Computed values

AlInP<sub>2</sub> (P-4m2), point defect Mg<sub>In</sub>
functional: HSE06
Mg–P nearest-neighbour bond length for charge 0: 2.48 angstrom
Mg dopant offset from the lattice site at q = 0: 0.06 angstrom
Mg–P nearest-neighbour bond length for charge -1: 2.51 angstrom
Mg dopant offset from the lattice site at q = -1: 0.01 angstrom